Computed values

CF₄ adsorbed on clean cubic TaN(100) (distorted) (associative (non-dissociative) adsorption at 0.65 nm⁻²) was studied in rev-vdW-DF2 (remark: the same calculation in r2SCAN+rVV10 missed its lab check; the program warned about an electronic state; the thin slab distorts; the surface is metastable, as it has a lower form; at best metastable, as a reacted form is lower in r2SCAN+rVV10), where its E_ads (negative for stable adsorption) equals -0.18 eV.

Within rev-vdW-DF2, AlF on Mo(321) (remark: this method missed its lab check) is found to have an adsorption energy (negative values indicate binding) of -3.05 eV and an energy of formation from Al(s), HF(g) and H₂(g) of -3.00 eV.

Within HSE06-D3//r2SCAN+rVV10, clean Si₀.₅Ge₀.₅(100)-p(2×2) with buckled dimers and adsorbed Si₂H₆ (associative (non-dissociative) adsorption at 0.82 nm⁻²) (remark: the same calculation in r2SCAN+rVV10 missed its lab check; one random arrangement of the alloy; at best metastable, as a reacted form is lower in r2SCAN+rVV10) is found to have an E_ads (negative for stable adsorption) of -0.82 eV.

Within vdW-DF2, MeNH2 adsorbed on Ir(111), with a quarter layer of O in fcc hollows (2×2) (associative (non-dissociative) adsorption at 0.98 nm⁻²) (remark: not checked against measurements) is found to have an E_ads (negative for stable adsorption) of -1.31 eV.

aniline adsorbed on Si(111), with one Cl on each top Si atom (associative (non-dissociative) adsorption at 0.87 nm⁻²) was studied in ωB97M-V//r2SCAN+rVV10 (remark: not checked against measurements), where its E_ads (negative for stable adsorption) equals -0.44 eV.

Within rev-vdW-DF2//r2SCAN+rVV10, atomic Cl adsorbed on amorphous HfO2 with 6.7 F per nm² (coverage of 0.84 nm⁻²) (remark: not checked against measurements; one small patch, and a learned potential made the glass; the surface is metastable, as it has a lower form) is found to have an E_ads (negative for stable adsorption) of -1.26 eV and an adsorption energy with respect to 1/2 Cl₂(g) of 0.15 eV.

HfF₄/hydroxylated α-Al₂O₃(0001), bridging OH density 15.3 nm⁻² (associative (non-dissociative) adsorption at 0.73 nm⁻²) was studied in ωB97M-V//r2SCAN+rVV10 (remark: not checked against measurements), where its E_ads (negative for stable adsorption) equals -2.46 eV.

HfCl4 adsorbed on Ge(100)-(2×1), with one SH and one H on each dimer, and every SH on the same side of the row (coverage 0.78 per nm², intact) was studied in rev-vdW-DF2//r2SCAN+rVV10 (remark: not checked against measurements), where its E_ads (negative for stable adsorption) equals -0.76 eV.

Within ωB97M-V//r2SCAN+rVV10, SiCl4 adsorbed on bare monoclinic ZrO2(-111) (coverage 0.75 per nm², intact) (remark: not checked against measurements; at best metastable, as a reacted form is lower in r2SCAN+rVV10) is found to have an E_ads (negative for stable adsorption) of -1.87 eV.

Within vdW-DF2, NEt3 adsorbed on Ru(0001), with a quarter layer of O in hcp hollows (2×2) (associative (non-dissociative) adsorption at 0.99 nm⁻²) (remark: not checked against measurements) is found to have an E_ads (negative for stable adsorption) of -0.82 eV.

Hf(NEt2)4 adsorbed on W(110), with half a layer of O in threefold hollows (2×1) (associative (non-dissociative) adsorption at 0.59 nm⁻²) was studied in vdW-DF2 (remark: not checked against measurements), where its E_ads (negative for stable adsorption) equals -1.31 eV.

Hf(OMe)4 adsorbed on dried amorphous SiO2, with strained, exposed Si and 1.4 free OH per nm² (associative (non-dissociative) adsorption at 0.69 nm⁻²) was studied in RPBE-D3//r2SCAN+rVV10 (remark: the same calculation in r2SCAN+rVV10 missed its lab check; one small patch, and a learned potential made the glass; counts from the monomer, though the vapour can be largely dimers; the surface is metastable, as it has a lower form; at best metastable, as a reacted form is lower in r2SCAN+rVV10), where its E_ads (negative for stable adsorption) equals -2.43 eV.

P(NMe2)3 adsorbed on bare Cu(111) (coverage 1.14 per nm², intact) was studied in vdW-DF2 (remark: the same calculation in r2SCAN+rVV10 missed its lab check), where its E_ads (negative for stable adsorption) equals -0.83 eV.

Within r2SCAN+rVV10//rev-vdW-DF2, CO₂ adsorbed on the Rh(111) surface precovered with 6.0 × 10^14 CO/cm² (A = 1.01 nm²) (remark: the same calculation in rev-vdW-DF2 missed its lab check on clean surfaces; the slab's lower magnetic state isn't used) is found to have an adsorption energy (negative values indicate binding) of -0.46 eV and an adsorption energy difference from the bare surface (positive if weaker) of -0.19 eV.

OH adsorbed on a free monolayer of h-BN (coverage 0.74 per nm², intact) was studied in r2SCAN+rVV10 (remark: not checked against measurements), where its E_ads (negative for stable adsorption) equals -0.53 eV.

Within r2SCAN+rVV10, HfI₄ adsorbed on a bare Cu₂O(111) slab (associative (non-dissociative) adsorption at 0.81 nm⁻²) (remark: not checked against measurements; partly dissociated, with a bond stretched by over 18%; the surface is metastable, as it has a lower form; at best metastable, as a reacted form is lower in r2SCAN+rVV10; a bond of the surface opens) is found to have an E_ads (negative for stable adsorption) of -5.17 eV.